Simulation summary

formula & functional & remark & frequency per pathway of exchange descent at the step edge at 25 °C [s⁻¹] & frequency per pathway of exchange descent at the step edge at 100 °C [s⁻¹] & frequency per pathway of exchange descent at the step edge at 250 °C [s⁻¹] & frequency per pathway of exchange descent at the step edge at 400 °C [s⁻¹] \\
\hline
single Al adatom at a type-A step edge (square microfacet) of Pt(111) & transition-state theory on r2SCAN+rVV10 with PBEsol's prefactor & this method missed its lab check on barriers; the slab's magnetism may be an artefact; the prefactor is assumed, and may be tenfold off & 3.1e+08 & 2.1e+09 & 1.9e+10 & 6.4e+10 \\